First-principles data

According to r2SCAN+rVV10, a 3-atom Mg cluster on bare AlN(10-10) (lowest flat-lying form) has a shortest Mg-Mg distance within the cluster of 3.14 Å, a shortest distance to a surface N atom of 2.06 Å, a net Bader charge on the cluster of 2.14 e, a net Hirshfeld spin moment on the cluster of 0.0 μB and an adhesion energy against the free cluster frozen in this shape (positive if bound) of 4.51 eV.

At the r2SCAN+rVV10 level, the band of the Hf-O stretch of OH bonded to Hf (mixed with the motion of the slab's own bonds; the highest in wavenumber of 3 such; one mode per cell) at the reacting site before the step Hf-O-H* + ZnEt2 → Hf-O-ZnEt* + C2H6 (earlier: HfCl4 binds at O-H and loses Cl as HCl, then H2O replaces the grafted group's Cl with OH, releasing HCl (three times)) on Q³ α-cristobalite SiO2(101) surface (4.9 SiOH nm⁻²) (in-plane cell area of 1.6 nm²) (remark: not checked against measurements; less sure, as it couples to atoms that were held) shows an infrared intensity (per cell, field normal to the surface) of 110 km/mol.

According to rev-vdW-DF2, an ordered monolayer of the silanetriol C12H28O3Si (O-H* + R-Si(OH)3 → O-Si(OH)2R* + H2O, R = dodecyl) on Si(111), with one OH on each top Si atom (packing density 3.91 molecules/nm², 2 per supercell) (remark: this kind of calculation missed its lab check; the silanes aren't cross-linked) has a monolayer thickness (from the uncoated surface's top atom to the molecules', not counting H) of 12.3 Å.

At the r2SCAN on HSE06 geometries level, Na on C's site in C [Fd-3m] (charge -1, spin 1, about C2v symmetry, nucleus: C with 4 C at 1.52 to 1.55 Å, 2.25 Å from the atom with the most spin, mean of 4 alike) shows a net spin on the atom (in its Voronoi cell) of 0.038 electrons.

According to RPBE-D3(0) on r2SCAN+rVV10 geometries, one HF molecule on free-standing monolayer h-BN with a 13-atom hole (the three rings about one B) whose 9 rim atoms each carry one H (remark: r2SCAN+rVV10 missed its lab check on the few such cases measured) has an adsorption energy (in its physisorption well, negative if bound) of -0.320 eV.

According to r2SCAN ΔSCF on r2SCAN+rVV10 geometries, a C atom (bonded to N and 2 C, and to Rh of the surface; one of 2 alike) of intact adsorbed benzotriazole on bare Rh(111) (coverage 1.01 per nm²) (remark: not checked against measurements) has a core-level C 1s binding-energy shift (relative to C bonded to N and 2 C in gaseous benzotriazole, a mean over 2 such atoms, after adding the adsorbate-free surface's work function) of -1.01 eV, an initial-state part of the C 1s shift (relative to C bonded to N and 2 C in gaseous benzotriazole, a mean over 2 such atoms, after adding the adsorbate-free surface's work function) of 1.85 eV and a final-state (screening) part of the C 1s shift (relative to C bonded to N and 2 C in gaseous benzotriazole, a mean over 2 such atoms, after adding the adsorbate-free surface's work function) of -2.86 eV.

At the HSE06 on r2SCAN geometries level, an extra W atom in amorphous SiO2 of ordinary density, built by bond switching (mean over cells' lowest sites) (remark: not checked against measurements; the glass is a bond-switching model) shows a transition level above valence band (+3/+2) of 1.39 eV, a transition level above valence band (+2/+1) of 3.11 eV and a transition level above valence band (+1/0) of 4.07 eV.

According to DFT (PBEsol), VSi2 [P6222] (C40 structure, in tension along [0001], other stresses relaxed) has a true tensile stress (at 15% tensile strain) of 35.7 GPa, a true tensile stress (at 17.5% tensile strain) of 37.2 GPa, a true tensile stress (at 20% tensile strain) of 37.8 GPa, a true tensile stress (at 22.5% tensile strain) of 37.7 GPa and a true tensile stress (at 25% tensile strain) of 36.8 GPa.

According to r2SCAN + harmonic transition-state theory, S hopping between interstitial positions in ScAl [Pm-3m] (exposed to S2 at 1 bar, extrapolated from infinite dilution, ignoring compound formation) (remark: not checked against measurements; the whole cell distorts at a saddle, so it may depend much on the cell's size; beyond the dilute limit, so only a formal value) has a log10 of the permeability in atoms/(m s) (100 °C) of 16.5, a log10 of the permeability in atoms/(m s) (400 °C) of 17.0 and a log10 of the permeability in atoms/(m s) (800 °C) of 17.3.

According to optB88-vdW//rev-vdW-DF2, SiIOCH(CH2N(CH3)2)(CH3)(ads) → SiOCH(CH2N(CH3)2)(CH3)(ads) + I(ads) on NiSi(010) with Ni/Si termination (axes b < a < c) (remark: the same calculation in rev-vdW-DF2 missed its lab check) has an activation barrier from the adsorbed reactant of 0.24 eV.

At the r2SCAN + T-matrix level, W substituting for Ga (WGa) in wurtzite GaN (net charge +3 e) (remark: not checked against measurements; the defect's scattering is probably a little low; a charged defect's resonance can depend on the cell's size) shows a lowest resonant phonon-scattering frequency (sharp or broad, from the scattering phase shifts) of 3.8 THz.

According to r2SCAN+rVV10, Zn-substituted polar orthorhombic Hf0.5Zr0.5O2 with Zn on 3.12% of cation sites and 1.56% of the O sites vacant to compensate it (epitaxial constraint: polar phase (001), biaxial strain -2%, orientation of lowest energy for this phase, 1 SQS, Zr16Hf15ZnO63) (remark: not checked against measurements) has an energy relative to the polar Pca21 film of -24.7 meV per formula unit.

According to ωB97X-D3(BJ), the gas-phase oxidative addition of Si2H6 to the N,N'-dimethylacetamidinate complex Rh(Me-amd)(CO)2, forming Rh(Me-amd)(SiH3)2(CO)2 (Me-amd: N,N'-dimethylacetamidinate) has a reaction entropy at 298 K and 1 bar of -161.7 J/(mol K) and a zero-point contribution to the reaction enthalpy of 6.6 kJ/mol.

At the r2SCAN meta-GGA level, an O atom (bonded to 1 In and 3 Zn; 2.54 Å from the defect) at an O vacancy holding one H (charge +1; as H on metal; the missing O was bonded to 1 In and 3 Zn; nearest metals Zn at 2.1 Å, Zn at 2.2 Å, Zn at 2.4 Å, In at 2.4 Å and Zn at 3.1 Å) in amorphous In-Zn-O with In:Zn = 1:5 (remark: such values missed their lab check; a learned potential made the glass) shows a quadrupole coupling C_Q of ¹⁷O of -1.61 MHz and a field-gradient asymmetry η of 0.67.

At the PBEsol ΔSCF on r2SCAN+rVV10 geometries level, an F atom (bonded to C, and to Hf of the surface) of intact adsorbed hexafluoroacetylacetone (enol) on hydroxylated monoclinic HfO2(001) surface (7.6 bridging OH/nm²) (coverage = 0.95/nm2) (remark: its lab check passed, but had no case like this; at best metastable, as a reacted form is lower) shows a core-level F 1s binding energy (from the vacuum level of the adsorbate-free surface, calibrated to one measured line) of 693.48 eV.

At the LAK on r2SCAN geometries level, an O atom (bonded to 3 Ga; 3.36 Å from the defect) at interstitial H (charge -1; as a hydroxyl; nearest metals Ga at 2.4 Å, Ga at 2.6 Å, Ga at 3.0 Å, Ga at 3.4 Å and Ga at 3.4 Å) in amorphous form of Ga2O3 (remark: such values missed their lab check; a learned potential made the glass; metals trap two of the electrons; includes a lasting rearrangement of the glass) shows a quadrupole coupling C_Q of ¹⁷O of 4.61 MHz.

According to r2SCAN meta-GGA, an O atom (bonded to 2 In and 2 Ga; 3.96 Å from the defect) at interstitial H (charge +1; as a hydroxyl; nearest metals Ga at 2.4 Å, Zn at 2.6 Å, Ga at 2.7 Å, Ga at 3.3 Å and In at 3.4 Å) in a-In–Ga–Zn–O with cation ratio In:Ga:Zn = 1:2:1 (remark: not checked against measurements; a learned potential made the glass; without the cell's charged background, about 0.2 eV higher per unit of positive charge; with the core hole its sign may differ) has an initial-state O 1s binding-energy shift (relative to its element's mean in the defect-free film) of 0.28 eV and an initial-state O 1s binding-energy shift (relative to the same atom without the defect) of 0.08 eV.

According to r2SCAN meta-GGA, an O atom (bonded to 1 In and 3 Zn; 3.53 Å from the defect) at an O vacancy (charge 0; the missing O was bonded to 2 In and 2 Zn; nearest metals Zn at 1.6 Å, In at 1.9 Å, In at 2.4 Å, Zn at 2.6 Å and Ga at 3.3 Å) in amorphous In-Ga-Zn oxide (In:Ga:Zn = 1:1:2) (remark: not checked against measurements; a learned potential made the glass; with the core hole its sign may differ) has an initial-state O 1s binding-energy shift (relative to its element's mean in the defect-free film) of 0.03 eV and an initial-state O 1s binding-energy shift (relative to the same atom without the defect) of -0.13 eV.

According to r2SCAN+rVV10, Ir_3 on H-terminated Ge(100)-(2×1), one H per dimer atom (lowest-energy configuration found, surface reaction allowed) (remark: this method missed its lab check; it reacts with the surface, and a lower structure may well be missing) has a binding energy per atom against isolated adatoms (positive if bound) of 0.80 eV and an energy per atom relative to the bulk metal of 1.13 eV.

According to PBEsol ΔSCF on r2SCAN+rVV10 geometries, a C atom (in C10H9Ni; bonded to H and 2 C, and to 2 Mo of the surface) of reacted NiCp2 (split into C10H9Ni (on Mo) and H (on Mo)) on clean Mo(110) (coverage = 0.89/nm2) (remark: its lab check passed, but had no case like this; other products may be lower) has a core-level C 1s binding energy (from the Fermi level, calibrated to one measured line) of 284.13 eV.

At the rev-vdW-DF2 on r2SCAN+rVV10 geometries level, the reaction Ge-Se + H2S → Ge-SH + H-Se of one molecule with one Ge-Se bond in amorphous GeSe2 network (at one 2.39 Å bond picked as typical, with the attacked Ge bonded to 4 Se, and the leaving Se to 1 Se and 1 Ge at an angle of 102° to the bond) (remark: not checked against measurements; a learned potential made the glass; includes a lasting rearrangement of the glass) shows an energy of the molecule beside the bond before it reacts (relative to the free gas and the empty glass) of 0.59 eV.

According to CCSD(T)//ωB97X-D3(BJ), the gas-phase dissociative ionization e⁻ + C5Me5H → C9H13 (SMILES CC1=C(C)C(C)=C(C)[CH]1) + CH3⁺ + 2 e⁻ (parent molecule: pentamethylcyclopentadiene) has a thermochemical threshold energy at 0 K of 12.75 eV.

According to DD-PBE0 on HSE06 geometries, a complex of La substituting for Zr and a H interstitial (La_Zr–H_i) in zircon-type ZrSiO4 (charge -1, spin 1/2, about C1 symmetry, nucleus: Si with 4 O at 1.59 to 1.68 Å, 3.94 Å from the atom with the most spin) (remark: this charge is never the stable one) has a net spin on the atom (in its Voronoi cell) of 0.001 electrons.

At the PBEsol on r2SCAN+rVV10 geometries level, SrHfO3 (perovskite, 8 f.u.) with W-for-Hf substitution (×1) and Sr vacancy (×1) (lowest-energy config. found, stress = 0, SG P1, pseudocubic a ≤ b ≤ c) (remark: not checked against measurements) shows a mean Born effective charge of Sr along a of 2.48 e, a mean Born effective charge of Sr along b of 2.51 e, a mean Born effective charge of Sr along c of 2.53 e, a mean Born effective charge of Hf along a of 5.88 e, a mean Born effective charge of Hf along b of 5.84 e and a mean Born effective charge of Hf along c of 5.98 e.